Simulation summary

formula  symmetry  case  functional  remark  result
tetragonal Cd3SiO5  P4/nmm, #129  As substitutional on Si, under the most favorable growth conditions for the defect  r²SCAN with HSE06 band edges  -  E_form (E_F at midgap) -0.87 eV
orthorhombic Mo2MnB2  Immm, #71  -  r2SCAN  -  Weiss temperature 386 K
film of BaAgSb(10-10) on bismuth phosphate (10-10)  -  -  r²SCAN+rVV10  -  separation work 1.04 J/m2
monoclinic Ca4GdO(BO3)3  Cm, #8  -  r²SCAN with spin–orbit coupling  -  orbital moment of Gd with magnetisation in the [−0.07 1 −0.07] direction 0.017 μ_B; orbital moment of Gd with magnetisation in the [1 0.02 0.90] direction 0.016 μ_B
monoclinic SrCuSbTe3  P21/m, #11  p-type carriers  r²SCAN with spin–orbit coupling  The undoped crystal's own electrons and holes change the coefficient by 10 μV/K or more up to 10¹⁹ per cm³ at 600 K and up to 10²⁰ at 900 K, and the second set's often at heavier doping and lower temperature too. Those values, of which some even have their sign reversed, hang on the gap, and on giving electrons and holes the same relaxation time. r2SCAN usually makes a gap too narrow. HSE06 gives these bands a gap of 0.89 eV  thermopower S with 1e+21 carriers/cm³ at 300 K 5 μV K⁻¹
amorphous Al0.7Ga0.3O1.5–silicon interface  -  -  r2SCAN  a learned potential made the glass; this method failed its lab check  ρ (insulator) 3.604 g/cm^3; ε_∞ of the gate dielectric 2.867
rhombohedral Rb2Cd(SeO3)2  R-3m, #166  missing Cd atom  r²SCAN with HSE06 band edges  further charges may be stable  (+3/+2) level relative to the valence band maximum 0.10 eV
Ba4ZrTi3O12  R-3m  electrons  r²SCAN with spin–orbit coupling  -  max. power factor/τ (T = 300 K) 5.3 ×10¹⁰ W/(m K² s); max. power factor/τ (T = 600 K) 17 ×10¹⁰ W/(m K² s)
orthorhombic BaYCuTe3  Cmcm, #63  Zr substitutional on Y  HSE06  further charges may be stable  (+1/0) level relative to the valence band maximum 0.79 eV; (+1/0) level's depth below the conduction band minimum 0.37 eV
ScMn2Sn2  I4/mmm  -  r²SCAN with spin–orbit coupling  -  orbital moment of Mn for c-axis magnetisation 0.015 μ_B; orbital moment of Sn for c-axis magnetisation 0.003 μ_B; orbital magnetic moment of scandium with spins along the a axis -0.011 μ_B; orbital magnetic moment of manganese with spins along the a axis 0.019 μ_B; orbital magnetic moment of tin with spins along the a axis 0.002 μ_B
tetragonal Ba2IrAuGe  P4/nmm, #129  Mössbauer hyperfine parameters of 193Ir  r2SCAN  -  quadrupole splitting (QS) at the Ir site -0.05 mm/s; zz component of the Ir electric-field-gradient tensor in its principal axis system -0.32 ×10²¹ V/m²; asymmetry parameter of the electric field gradient at Ir 0.00
AlxGa1−xAs (x = 0.125)–InxAl1−xP (x = 0.5) heterointerface, (110) orientation, at the in-plane lattice constant of GaAs  -  -  HSE06 with spin–orbit coupling  -  conduction-band edge of In0.5Al0.5P above that of Al0.125Ga0.875As 0.117 eV
silver(110)–bismuth oxyiodide monolayer interface  -  -  r²SCAN+rVV10  -  vacuum level change (sheet-covered minus bare surface) -0.092 eV
BiGaTeO6  P312  Ga on Te's site, in the growth that favours it most  r²SCAN with HSE06 band edges  -  formation energy in the -2 charge state with the Fermi level at the valence band maximum 5.50 eV; formation energy in the -3 charge state with the Fermi level at the valence band maximum 6.14 eV
hexagonal perovskite Ba5Ta4O15  -  La substitutional on Ba, 2d site at (1/3, 2/3, 0.21), at the chemical potential limit minimizing the defect formation energy  r²SCAN with HSE06 band edges  further charges may be stable  formation energy in the +1 charge state with the Fermi level at the valence band maximum -3.89 eV
tetragonal Na2GdYO4  I-4m2, #119  -  r²SCAN with spin–orbit coupling  -  MAE/V 0.030 MJ/m³; magnetocrystalline anisotropy energy 0.020 meV per magnetic atom
Mg4AuGa  P4/mmm  197Au Mössbauer spectrum  r2SCAN  -  quadrupole splitting (QS) at the Au site 0.14 mm/s
monoclinic NiPdI4  C2/m, #12  -  r²SCAN+U+rVV10  -  magnitude of the Ni spin magnetic moment with spin-orbit coupling 1.51 μ_B
monoclinic Ca4Ir2Zn3  C2/m, #12  Mössbauer hyperfine parameters of 193Ir  r2SCAN  -  quadrupole splitting (QS) at the Ir site 3.19 mm/s; zz component of the Ir electric-field-gradient tensor in its principal axis system 19.5 ×10²¹ V/m²; asymmetry parameter of the electric field gradient at Ir 0.61
monoclinic Sm5Ir2O12  C2/m, #12  -  r²SCAN shifted to the HSE06 gap  4f levels left out  computed excess of the optical onset over the energy gap 0.02 eV; direct absorption onset at α = 10 μm⁻¹ 1.06 eV; direct-transition absorption coefficient α(589 nm) 9.9 per μm; theoretical maximum power conversion efficiency of a 0.5 μm thick solar cell from direct absorption 25.1 %
CsCuVCl6  C2  -  r²SCAN with spin–orbit coupling  -  MAE/V 0.016 MJ/m³; magnetocrystalline anisotropy energy 0.013 meV per magnetic atom
monoclinic Co3Ni2Ir2  C2/m, #12  -  r2SCAN  -  zz component of the Ir electric-field-gradient tensor in its principal axis system -4.32 ×10²¹ V/m²; asymmetry parameter of the electric field gradient at Ir 0.04
cubic Y2Fe2O7  Fd-3m, #227  -  r2SCAN  -  Weiss temperature 57 K
trigonal Au3Bi5Sb  P31m, #157  Mössbauer hyperfine parameters of 197Au  r²SCAN+rVV10  -  quadrupole splitting (QS) at the Au site 0.88 mm/s; zz component of the Au electric-field-gradient tensor in its principal axis system 8.01 ×10²¹ V/m²; asymmetry parameter of the electric field gradient at Au 0.50